| crystal | method | result |
|---|---|---|
| VV⁰ (cap Ge, back Sn) in 3C-SiC at strain ε = (+0.5, +0.5, +0.5)% | VASP (PBE) | D 1467 MHz; isotropic ¹³C HFCC at C1 67.9 MHz; b(¹³C) at C1 19.4 MHz |
| NV⁻ in diamond with cap Ge and side Si at (−0.5, +2, 0)% strain | Our DFT code (PBE, 216 sites) | D 2155 MHz; b(¹³C) at C1 23.0 MHz |
| NV⁻ in 3C-SiC with side C at (+0.1, +2, −1.9)% strain | PBE spin-spin tensor | D 1392 MHz; E (ZFS) 613 MHz |